Compound; Symmetry; System; Functional; Remark; Height of the highest saddle point above the substitutional configuration of the diffusing atom [eV]
Ta; P42/mnm; Ir hopping between interstitial positions; RPBE on r2SCAN geometries; the same calculation in r2SCAN missed its lab check; 4.27